Simulation summary

Compound; Space group; measured; Functional; Remark; Result
H-phase AlTi2C; -; -; revPBE+D3; the same as without the splitting, since it is a metal in revPBE+D3; maximum phonon frequency at Γ with the non-analytical term correction 675 cm^-1
ferroelectric strontium bismuth niobium oxide; -; -; r2SCAN+D3; -; maximum phonon frequency at Γ with the non-analytical term correction 895 cm^-1
Mo2Bi2O9; #14; -; revPBE; -; maximum phonon frequency at Γ with the non-analytical term correction 916 cm^-1
rock-salt sodium iodide; -; zone-centre LO phonon = 181 cm⁻¹ (infrared reflectivity oscillator fit); PBE0; -; "maximum phonon frequency at Γ with the non-analytical term correction 169 cm^-1; long-wavelength LO phonon frequency ω_LO 169 cm^-1"
Ag2WO4 (silver tungsten oxide); #34; -; r2SCAN0; -; maximum phonon frequency at Γ with the non-analytical term correction 934 cm^-1
CdO; Fm-3m; zone-centre LO phonon = 65.5 meV; r2SCAN+D4; -; "maximum phonon frequency at Γ with the non-analytical term correction 461 cm^-1; long-wavelength LO phonon frequency ω_LO 461 cm^-1"
TiS3 (titanium trisulphide); #11; -; PBE0; -; maximum phonon frequency at Γ with the non-analytical term correction 596 cm^-1
cubic ferrosoferric oxide; -; -; r2SCAN+D3; "D3 may have made this false; the same as without the splitting, since it is a metal in r²SCAN+D3"; maximum phonon frequency at Γ with the non-analytical term correction 668 cm^-1
perovskite potassium trifluoromagnesate; -; -; r2SCAN+D3; -; maximum phonon frequency at Γ with the non-analytical term correction 579 cm^-1
ZnO (zinc monoxide); -; zone-centre LO phonon = 574 cm⁻¹ (wurtzite, A1, bulk, Raman); LDA; -; maximum phonon frequency at Γ with the non-analytical term correction 559 cm^-1
CaO (calcia); -; zone-centre LO phonon = 577 cm⁻¹; LDA; -; "maximum phonon frequency at Γ with the non-analytical term correction 569 cm^-1; long-wavelength LO phonon frequency ω_LO 569 cm^-1"
Ta4AlC3; P63/mmc; -; r2SCAN+D3; the same as without the splitting, since it is a metal in r²SCAN+D3; maximum phonon frequency at Γ with the non-analytical term correction 724 cm^-1
rock-salt KBr; Fm-3m; zone-centre LO phonon = 163 cm⁻¹ (rock-salt, single crystal, from assignment of second-order Raman spectra); HSE06; -; "maximum phonon frequency at Γ with the non-analytical term correction 156 cm^-1; long-wavelength LO phonon frequency ω_LO 156 cm^-1"
fluorite-type barium difluoride; -; zone-centre LO phonon = 319 cm⁻¹ (fluorite); r2SCAN+D4; -; "maximum phonon frequency at Γ with the non-analytical term correction 343 cm^-1; long-wavelength LO phonon frequency ω_LO 343 cm^-1"
Ti3AlC2 (titanium aluminium carbide 312); #194; -; vdW-DF3-opt2; the same as without the splitting, since it is a metal in vdW-DF3-opt2; maximum phonon frequency at Γ with the non-analytical term correction 665 cm^-1
inverse spinel NiFe2O4; Imma; -; vdW-DF2; the same as without the splitting, since it is a metal in vdW-DF2; maximum phonon frequency at Γ with the non-analytical term correction 568 cm^-1
Mg2Si (dimagnesium silicide); #225; zone-centre LO phonon = 350 cm⁻¹ (300 K, free-carrier Drude term subtracted, dispersive Fourier reflection spectroscopy); PBE0; -; "maximum phonon frequency at Γ with the non-analytical term correction 358 cm^-1; long-wavelength LO phonon frequency ω_LO 358 cm^-1"
Mn3O4 (trimanganese tetroxide); #141; -; BLYP; -; maximum phonon frequency at Γ with the non-analytical term correction 608 cm^-1
RbFeMo2O8 (rubidium iron molybdate); #164; -; PBEsol, harmonic, on the crystal relaxed again in that; -; maximum phonon frequency at Γ with the non-analytical term correction 951 cm^-1
kyawthuite (BiSbO4); C2/c; -; r2SCANh; -; maximum phonon frequency at Γ with the non-analytical term correction 800 cm^-1
Ba2YCu3O7; Pmmm; -; RPBE; the same as without the splitting, since it is a metal in RPBE; maximum phonon frequency at Γ with the non-analytical term correction 535 cm^-1
rock-salt CaS; Fm-3m; zone-centre LO phonon = 342 cm⁻¹; revPBE; -; "maximum phonon frequency at Γ with the non-analytical term correction 329 cm^-1; long-wavelength LO phonon frequency ω_LO 329 cm^-1"
Pd2EuSi2; #139; -; B3LYP; the same as without the splitting, since it is a metal in B3LYP; maximum phonon frequency at Γ with the non-analytical term correction 323 cm^-1
orthorhombic palladium diselenide; -; -; vdW-DF3-opt2; the same as without the splitting, since it is a metal in vdW-DF3-opt2; maximum phonon frequency at Γ with the non-analytical term correction 197 cm^-1